BLYP predicts that intermetallic Ag6Cu3AlIn2 in C2/m, No. 12 (remark: doubtful: it includes the strain energy of another functional's geometry) has a mixing enthalpy with respect to P4/mmm Ag2CuAl and P4/mmm Ag2CuIn of 4.646 meV atom⁻¹.